* MnHfN (P21/m): DFT (r2SCAN) net magnetic moment 0.00 μB/atom